When an O atom (bonded to 3 In and 1 Zn at 2.03 to 2.29 Å) in a-InGaZnO4 at a low density of 5.24 g/cm³ (no defects, quench #6) is calculated with LAK on r2SCAN geometries (remark: such values missed their lab check; a learned potential made the glass), the quadrupole coupling C_Q of ¹⁷O is -2.39 MHz.
We ran transition-state theory on optB88-vdW//r2SCAN+rVV10 on the reaction NH2* + BuSH → SBu* + NH3 (BuSH = butanethiol) on aminated m-HfO2(001) slab carrying bridge-bonded NH2 (3.8 nm⁻²) and bridge-bonded OH (3.8 nm⁻²) (1.06 nm² supercell, gas pressure 10 Pa) (remark: r2SCAN+rVV10 missed its lab check on sticking probabilities; the slab has a lower form) and found that its log10 of the net rate per site in s⁻¹, ignoring competing reactions (150 °C) is 2.8, its log10 of the net rate per site in s⁻¹, ignoring competing reactions (250 °C) is 2.1, its log10 of the net rate per site in s⁻¹, ignoring competing reactions (350 °C) is 1.6 and its log10 of the net rate per site in s⁻¹, ignoring competing reactions (450 °C) is 1.3.
We ran harmonic transition-state theory on r2SCAN+rVV10//rev-vdW-DF2 on the reaction Ru(EtCp)(dmpd)* + H* → Ru(EtCp)* + Hdmpd* on Ru(0001) precovered with 5.0 H per nm² (1.59 nm² cell, Hdmpd: 2,4-dimethyl-1,3-pentadiene, dmpd: 2,4-dimethylpentadienyl) (remark: the same calculation in rev-vdW-DF2 missed its lab check on clean surfaces' barriers; the barrier may be too high, as the path starts above the reactants' lowest state; the search may have missed a lower arrangement of the layer; the barrier may be too low, as DFT didn't follow the whole path; DFT didn't follow the whole path; may be too fast, as any rise to the separated fragments isn't counted) and found that its log10 of the forward rate constant in s⁻¹ (200 °C, per site at unit coverages) is -0.8, its log10 of the forward rate constant in s⁻¹ (300 °C, per site at unit coverages) is 1.6 and its log10 of the forward rate constant in s⁻¹ (400 °C, per site at unit coverages) is 3.3.
We ran HSE06-D3(BJ)//r2SCAN+rVV10 on the reaction O-H* + Ru(PhEt)(Et-chd) → O-Ru(PhEt)(Et-chd·H)* (Ru(PhEt)(Et-chd) = (1-ethyl-1,4-cyclohexadiene)(ethylbenzene)ruthenium) on non-crystalline SiO2 with 4.1 surface OH groups per square nanometer (lateral cell area: 1.45 nm²) (remark: r2SCAN+rVV10 missed its lab check on barriers; a higher saddle may lie on the way; a lower path may exist; an approximate top, which may be no true saddle; one patch of a glass that a learned potential made; the slab has a lower form) and found that its transition-state energy (relative to the separated reactants) is -0.81 eV.
We ran r2SCAN on NiAl intermetallic (space group Pm-3m) ([100] compression with full transverse and shear relaxation) and found that its distance between the Ni-Ni neighbours that the load stretches most (at 0% compressive strain) is 2.860 Å, its distance between the Ni-Ni neighbours that the load stretches most (at 0.8% compressive strain) is 2.869 Å, its distance between the Ni-Ni neighbours that the load stretches most (at 2% compressive strain) is 2.883 Å, its distance between the Ni-Ni neighbours that the load stretches most (at 4% compressive strain) is 2.905 Å, its distance between the Ni-Ni neighbours that the load stretches most (at 6% compressive strain) is 2.928 Å and its distance between the Ni-Ni neighbours that the load stretches most (at 8% compressive strain) is 2.952 Å.
When the reaction Hf(NEtMe)4 → Hf(NEtMe)3* + NEtMe* (Hf(NEtMe)4 = tetrakis(ethylmethylamido)hafnium) at a full inhibitor layer of acetylacetone (enol) (bound by Hacac → C5H7O2* + ½ H2; 2.7 per nm²) on bare copper(111) (1.48 nm² supercell, gas pressure 10 Pa) is calculated with transition-state theory on rev-vdW-DF2//r2SCAN+rVV10 (remark: not checked against measurements; from a constrained structure, not a true saddle; the inhibitors move aside, over an unknown barrier; the top may be a constrained point on the way into the layer; with estimated vibrations), the Arrhenius activation energy of the reaction from the adsorbed state (250 °C) is 1.05 eV, the log10 of the rate constant of the reaction from the adsorbed state in s⁻¹ (250 °C) is 3.0 and the log10 of the reaction probability per collision (250 °C) is -8.9.
When a Cl atom (in Cl3Ta; bonded to Ta) of reacted TaCl5 (split into Cl3Ta (on Mo) and 2 × Cl (on Mo)) on clean (110) surface of molybdenum (coverage 0.89 × 10¹⁴ cm⁻²) is calculated with PBEsol ΔSCF on r2SCAN+rVV10 geometries (remark: not checked against measurements; other products may be lower; a charge-transfer final state, so the main line may lie higher), the core-level Cl 2p3/2 binding-energy shift (relative to Cl bonded to Ta in gaseous TaCl5, the mean over its unlike such atoms, after adding the adsorbate-free surface's work function) is -2.55 eV.
When the product complex of the gas-phase reaction Hf(CH3O)(MeCp)2(CH3) + Si(OH)(NH2)3 → Hf(OSi(NH2)3)(CH3O)(MeCp)(CH3) + MeCpH (singlet; second reactant: a molecular model of a silanol on nitride; surface modeled: silicon nitride; MeCpH: 1-methylcyclopentadiene) is calculated with ωB97X-D3(BJ), the Hf-C distance (bond that the reaction breaks) is 3.96 Å, the Hf-C Mayer bond order (bond that the reaction breaks) is 0.02, the H-O distance (bond that the reaction breaks) is 2.56 Å, the H-O Mayer bond order (bond that the reaction breaks) is 0.00, the Hf-O distance (bond that the reaction forms) is 1.96 Å and the Hf-O Mayer bond order (bond that the reaction forms) is 0.96.
We ran optB88-vdW//rev-vdW-DF2 on CH3CH2CH2C on the Ru/Si-terminated CsCl-type RuSi(110) surface (remark: the same calculation in rev-vdW-DF2 missed its lab check) and found that its formation energy (against CH4(g) and H2(g)) is 3.02 eV.
When the removal of one surface atom as IrCl3(g) on Ir(111), with a quarter layer of O in fcc hollows (2×2), after adsorbing 7.9 Cl per nm² (1.02 nm² cell) is calculated with rev-vdW-DF2//r2SCAN+rVV10 (remark: not checked against measurements; an upper bound), the removal energy (at the easiest site found, with any ligands taken from the surface) is 3.67 eV.
When a Si dangling bond (backed by three Si, a centre of the Pb family) near the interface of SiO2 on Si(001) (model 2) (1.2 Å into the Si from interface 2, total charge 0, reaction: Si• + H2 → Si-H + H) is calculated with r2SCAN+rVV10 (remark: one path at one site in one model; the released atom ends up bonded, not free; the same calculation in HSE06 missed its lab check), the forward barrier is 0.45 eV, the reverse barrier is 0.53 eV and the reaction energy (final less initial state) is -0.08 eV.
We ran CCSD(T)//ωB97X-D3(BJ) on the gas-phase dissociative electron attachment e⁻ + SnH2(NHMe2) → SnH(NHMe2)⁻ (as loosely held pieces) + H (remark: not checked against measurements) and found that its thermochemical threshold energy at 0 K is 2.19 eV.